{"formula": "ordered CdTe0.375Se0.5S0.125", "sg": "Cm", "xc": "DFT-HSE06", "electron band mass [mₑ]": 0.11}
{"formula": "15R-ZnS", "sg": "R3m", "case": "Sb substituting for S (site 4 of 5), 6.67% Sb", "xc": "DFT-r2SCAN", "remark": "doubtful: the moment doesn't fit the electron count, so bands are partly filled on this k-mesh", "net spin magnetisation per cell [μ_B]": 0.752, "maximum local spin moment [μ_B]": 0.192}
{"formula": "PrCo2B2", "sg": "I4/mmm", "case": "(101) surface, 9.9 Å film", "xc": "DFT-PBEsol", "WF [eV]": 4.8}
{"formula": "Pb2CdSTe2", "sg": "P-3m1", "xc": "HISS", "calculated widest DOS gap near the Fermi level EF [eV]": 0.896, "calculated electronic gap between occupied and empty levels [eV]": 0.896}